Calculated properties

DFT-PBEsol predicts that the As_O defect (site 5 of 5) in Ba2NiTe4O10Cl2 (space group P-1, No. 2) (1 in every 20 substituted) has a substitutional energy of 4.36 eV.
TM predicts that the (001) surface of Ta2PtPd4 (space group C2/m) (12.6 Å film) (remark: doubtful: it includes the strain energy of another functional's geometry) has a surface energy γ of 2.90 J m⁻².
DFT-PBEsol gives Cu2Al2TeSeS2 (space group P1, No. 1) a directionally averaged hole effective mass (harmonic mean) of 0.415 m_0 and an energy of mixing ΔE_mix (reference states: CuAlSeS and CuAlTeS, both in space group P-4) of 4.624 meV atom⁻¹.
SG4 gives the (010) Ba2IrO3 surface (space group Immm, No. 71) (4.0 Å thick film) an electronic density of states near the Fermi level (within about 0.2 eV) of 0.504 states/eV per atom.
DFT-PBEsol gives the (111) surface of vacancy-ordered double perovskite Cs2HfBr6 (space group Fm-3m) (12.4 Å film) a theoretical minimum direct band gap of 3.314 eV.
RS-DDH gives chalcopyrite AgInTe2 a theoretical max. energy gap near E_F of 0.790 eV and a theoretical HOMO-LUMO gap of 0.790 eV. As measured, it has a band gap of 0.96 eV (chalcopyrite).
DFT-r2SCAN predicts that the (110) Ti3AlO surface (space group Cmcm, No. 63) (8.7 Å thick film) has a mean nearest-neighbor separation of 2.162 angstrom, a film thickness t from the outermost nuclear positions of 7.485 angstrom and a minimum nearest-neighbour distance of 1.938 angstrom.
HISS gives Fe6Co4PdNi (space group P4mm, No. 99) (remark: doubtful: it relaxed to a cell whose proportions differ from the given one's by over 8%) an electronic density of states near the Fermi level (within about 0.4 eV) of 0.143 states/eV per atom, a spin polarization ratio near the Fermi energy of 54.46 % and a largest on-site spin moment of 3.595 μB.
DFT-PBEsol predicts that the neutral Vac_Te defect (site 1 of 3) in Cd8Se5Te3 (space group P3m1, No. 156) (48-atom supercell, elemental reference states) has a formation energy E_f of 2.22 eV.
DFT-HSE06 gives the (010) Ge2Bi2Se5 surface (space group Cm, No. 8) (11.5 Å thick film) a theoretical band gap of 1.35 eV.
r2SCAN+SOC gives the (010) Ca6Zn5Ga surface (space group Cmmm, No. 65) (22.9 Å thick film) a vacuum work function of 3.07 eV.
DFT-PBEsol gives the (10-10) Ba2Au6ZnGa surface (space group R-3m, No. 166) (7.9 Å thick film) a vacuum work function of 3.87 eV.